compound & system & theory & remark & electron binding energy of occupied level 7, numbered downward from the highest with degenerate levels taken together [eV] & electron binding energy of occupied level 8, numbered downward from the highest with degenerate levels taken together [eV] & electron binding energy of occupied level 9, numbered downward from the highest with degenerate levels taken together [eV] & electron binding energy of occupied level 10, numbered downward from the highest with degenerate levels taken together [eV] & electron binding energy of occupied level 11, numbered downward from the highest with degenerate levels taken together [eV] & electron binding energy of occupied level 12, numbered downward from the highest with degenerate levels taken together [eV] \\
\hline
gaseous CoCp(py) & name: (cyclopentadienyl)(pyridine)cobalt & G0W0@ωB97X-D3(BJ)//ωB97X-D3(BJ) & not checked against measurements & 7.8 & 8.8 & 9.0 & 10.3 & 11.2 & 11.3 \\
gaseous Ru(allyl)Br & name: (allyl)bromoruthenium & G0W0@ωB97X-D3(BJ)//ωB97X-D3(BJ) & not checked against measurements & 10.1 & 10.4 & 10.6 & 10.9 & 10.9 & 11.4 \\